Simulation summary

LDA on r2SCAN+rVV10 geometries predicts that a free-standing (001) film of 6 cation layers cut from θ (C2/m) Al2O3 (indexed on a 11.8 × 2.9 × 5.6 Å cell, 2×1 cell, with 3 H2O taken up on each face per 34 Å² cell) (remark: the same calculation in r2SCAN+rVV10 missed its lab check) has an energy change from the bare film (per H2O taken up, negative if favorable) of -2.142 eV. PBEsol on rescaled r2SCAN geometries predicts that an added argon atom in amorphous W2N (in one cell, at the most stable site, with nearby atoms W 2.63, N 2.65, N 2.70, N 2.70, N 2.77, N 2.80, N 2.85, W 3.04, W 3.09, W 3.26, W 3.30, W 3.32, W 3.33 Å away, without zero-point energy) (remark: not checked against measurements; a site's energy may be too low, if the glass itself settled; a most stable site has a host atom moved to another place, and a lower one may have been missed; a learned potential made the glass) has a solution energy at the most stable site (per atom, from Ar gas) of 3.39 eV.